Within r2SCAN+rVV10, Cu3SnS8 (copper tin sulfide) (R-3, #148) is found to have a formation enthalpy of -0.2 eV per atom.